{"formula": "GaAlP2", "sg": "P3m1, no. 156", "case": "-0.8% uniaxial strain along [0001]", "xc": "GFN1-xTB (tight binding)", "energy relative to the unstrained structure [meV/atom]": 0.591, "stress along the uniaxial loading direction (positive for tension) [GPa]": -1.077}
{"formula": "Li8WO6", "sg": "R-3", "case": "+1.5% biaxial strain in the (0001) plane", "xc": "MACE-MPA-0 (machine-learned potential)", "energy relative to the unstrained structure [meV/atom]": 2.584, "average in-plane stress (tensile positive) [GPa]": 2.982}
{"formula": "aluminium nitride (AlN)", "case": "+1.5% biaxial strain in the (0001) plane", "xc": "MEAM (force field)", "energy relative to the unstrained structure [meV/atom]": 4.944, "average in-plane stress (tensile positive) [GPa]": 4.766}
{"formula": "RuCoNiAl6", "sg": "P-3m1", "case": "-1% biaxial strain in the (0001) plane", "xc": "PET-OMat-S (machine-learned potential)", "energy relative to the unstrained structure [meV/atom]": 1.609, "average in-plane stress (tensile positive) [GPa]": -1.667}
{"formula": "hexagonal diamond elemental silicon", "sg": "P63/mmc, no. 194", "case": "+2.4% uniaxial strain along [1-100]", "xc": "modified Tersoff (force field)", "energy relative to the unstrained structure [meV/atom]": 6.210, "stress along the uniaxial loading direction (positive for tension) [GPa]": 4.103}
{"formula": "Mg2ZnO3", "sg": "P-3m1, no. 164", "case": "-1.5% uniaxial strain along [0001], other dimensions held", "xc": "GGA-PBEsol", "energy relative to the unstrained structure [meV/atom]": 2.416, "stress along the uniaxial loading direction (positive for tension) [GPa]": -5.060}
{"formula": "CuAlC2O6", "sg": "R-3, no. 148", "case": "+1.5% biaxial strain in the (0001) plane", "xc": "GGA-PBEsol", "energy relative to the unstrained structure [meV/atom]": 3.697, "average in-plane stress (tensile positive) [GPa]": 4.294}
{"formula": "tetragonal barium titanium oxide", "case": "+1.2% uniaxial strain along [001]", "xc": "SevenNet-0+D3(BJ) (machine-learned potential)", "energy relative to the unstrained structure [meV/atom]": 0.380, "stress along the uniaxial loading direction (positive for tension) [GPa]": 0.737}
{"formula": "VMoN2", "sg": "P-3m1, no. 164", "case": "+2% uniaxial strain along [0001]", "xc": "SevenNet-l3i5 (machine-learned potential)", "energy relative to the unstrained structure [meV/atom]": 8.368, "stress along the uniaxial loading direction (positive for tension) [GPa]": 14.00}
{"formula": "ZrTi2CrC4", "sg": "C2/m, no. 12", "case": "+1% biaxial strain in the (001) plane, other dimensions held", "xc": "PET-OMat-S (machine-learned potential)", "energy relative to the unstrained structure [meV/atom]": 3.534, "average in-plane stress (tensile positive) [GPa]": 5.289}
{"formula": "Mo2SSeTe2", "sg": "P3m1, no. 156", "case": "+1% biaxial strain in the (0001) plane", "xc": "r2SCAN+rVV10", "energy relative to the unstrained structure [meV/atom]": 2.592, "average in-plane stress (tensile positive) [GPa]": 1.935}
{"formula": "RhCo", "sg": "P-6m2, no. 187", "case": "+1% biaxial strain in the (0001) plane", "xc": "LDA", "remark": "doubtful", "energy relative to the unstrained structure [meV/atom]": 3.888, "average in-plane stress (tensile positive) [GPa]": 5.161}
{"formula": "NbSSe", "case": "sheet, +2% biaxial strain in its plane", "xc": "PET-OMat-S (machine-learned potential)", "energy relative to the unstrained structure [meV/atom]": 9.376, "average in-plane stress σ2D (+ tensile, − compressive) [N/m]": 2.068}
{"formula": "Ba3ZrTi2O9", "sg": "Pmm2", "case": "-1% uniaxial strain along [001]", "xc": "rigid-ion Morse (force field)", "remark": "doubtful", "energy relative to the unstrained structure [meV/atom]": 0.990, "stress along the uniaxial loading direction (positive for tension) [GPa]": -2.367}
{"formula": "CaMgRb2F6", "sg": "Fm-3m, no. 225", "case": "-1% uniaxial strain along [001]", "xc": "PET-OMat-S (machine-learned potential)", "energy relative to the unstrained structure [meV/atom]": 0.491, "stress along the uniaxial loading direction (positive for tension) [GPa]": -0.982}
{"formula": "ScCu2GaO4", "sg": "P-3m1", "case": "-1.6% uniaxial strain along [0001]", "xc": "GGA-PBEsol", "energy relative to the unstrained structure [meV/atom]": 3.473, "stress along the uniaxial loading direction (positive for tension) [GPa]": -5.766}
{"formula": "titanium disulphide (TiS2)", "sg": "P63/mmc, no. 194", "case": "-1.5% uniaxial strain along [0001], other dimensions held", "xc": "GFN1-xTB (tight binding)", "remark": "doubtful: it relaxed to a cell whose proportions differ from the given one's by over 8%", "energy relative to the unstrained structure [meV/atom]": 1.192, "stress along the uniaxial loading direction (positive for tension) [GPa]": -1.561}
{"formula": "molybdenum (Mo)", "case": "+1.5% biaxial strain in the (001) plane, other dimensions held", "xc": "EAM (force field)", "energy relative to the unstrained structure [meV/atom]": 13.14, "average in-plane stress (tensile positive) [GPa]": 8.656}
{"formula": "GeTiO4", "sg": "P312, no. 149", "case": "-0.5% biaxial strain in the (0001) plane", "xc": "GGA-PBEsol", "energy relative to the unstrained structure [meV/atom]": 0.240, "average in-plane stress (tensile positive) [GPa]": -0.117}
{"formula": "B-type scandium(III) oxide", "case": "+4.5% uniaxial strain along [001], other dimensions held", "xc": "GGA-PBEsol", "energy relative to the unstrained structure [meV/atom]": 21.87, "stress along the uniaxial loading direction (positive for tension) [GPa]": 13.53}
{"formula": "NaBaTiBiO6", "sg": "F-43m, no. 216", "case": "-1% uniaxial strain along [001]", "xc": "GGA-PBE", "energy relative to the unstrained structure [meV/atom]": 1.094, "stress along the uniaxial loading direction (positive for tension) [GPa]": -2.437}
{"formula": "In3GaSe3S", "sg": "P3m1", "case": "-1.5% biaxial strain in the (0001) plane", "xc": "PET-OMat-S+D3(BJ) (machine-learned potential)", "energy relative to the unstrained structure [meV/atom]": 3.587, "average in-plane stress (tensile positive) [GPa]": -1.417}
{"formula": "MgCdZn2O4", "sg": "Amm2, no. 38", "case": "+1% uniaxial strain along [100]", "xc": "GGA-PBE", "energy relative to the unstrained structure [meV/atom]": 0.432, "stress along the uniaxial loading direction (positive for tension) [GPa]": 1.018}
{"formula": "Al4Sb3P", "sg": "P-43m", "case": "+3% uniaxial strain along [111]", "xc": "MACE-MPA-0 (machine-learned potential)", "energy relative to the unstrained structure [meV/atom]": 6.751, "stress along the uniaxial loading direction (positive for tension) [GPa]": 2.626}